DFT results

Task: estimate the rev-vdW-DF2 result for the reaction Ru(Me-amd)2(CO)2* → Ru(CH3NC(CH3)NCH2)(Me-amd)(CO)2* + H* on Ru(0001) precovered with 10.1 H per nm² (1.59 nm² cell, Me-amd: N,N'-dimethylacetamidinate) (remark: this method missed its lab check on clean surfaces' barriers; the search may have missed a lower arrangement of the layer; any barrier to entering the layer is left out).
Answer: energy of the transition state relative to the gas-phase reactant -2.15 eV

Q: What does r²SCAN+rVV10//rev-vdW-DF2 give for dissociation of adsorbed N2H4 into 2 adsorbed NH2 on Mo(110) at a Br precoverage of 6.2 nm⁻² (1.12 nm² cell) (remark: the same calculation in rev-vdW-DF2 missed its lab check on clean surfaces' barriers; any barrier to entering the layer is left out)?
A: The energy of the transition state relative to the gas-phase reactant is -0.96 eV.

Task: estimate the optB88-vdW//rev-vdW-DF2 result for the reaction Rh(acac)3* → Rh(acac)2* + acac* on Rh(111) precovered with 3.8 NH per nm² (1.57 nm² cell, acac: acetylacetonate) (remark: the same calculation in rev-vdW-DF2 missed its lab check on clean surfaces' barriers; any barrier to entering the layer is left out; only an estimate, as no saddle converged).
Answer: energy of the transition state relative to the gas-phase reactant -0.31 eV

Task: estimate the RPBE//rev-vdW-DF2 result for the elementary step CH3OH* → CH2OH* + H* on F-covered Ir(111) with 3.9 preadsorbed F atoms per nm² (1.03 nm² cell) (remark: any barrier to entering the layer is left out).
Answer: energy of the transition state relative to the gas-phase reactant 0.28 eV